Calculated properties

Q: What does r²SCAN+rVV10 give for FrEuMnSe3 (space group Cmcm)?
A: The Vzz at the Fr nucleus is 13.0 ×10²¹ V/m², the electric field gradient asymmetry η at the francium nucleus is 0.44, the Vzz at the Eu nucleus is 4.76 ×10²¹ V/m², the electric field gradient asymmetry η at the europium nucleus is 0.06, the abs(CQ) for Eu is 104 MHz and the highest NQR transition frequency for Eu is 31.2 MHz.

Q: What does DFT-HSE06 give for LiAgP2S6 (space group C2/c)?
A: The calculated smallest direct gap is 2.87 eV and the calculated band-gap energy (incl. SOC) is 2.70 eV.

Task: estimate the r²SCAN+rVV10 result for La3AuN (space group Pnma).
Answer: average QTAIM atomic volume of La 24.3 Å^3, average QTAIM atomic volume of Au 38.0 Å^3 and average QTAIM atomic volume of N 15.7 Å^3

Q: What does r²SCAN+rVV10 give for Er6IrI10 (space group P-1)?
A: The cell volume per atom is 35.8 Å³ per atom.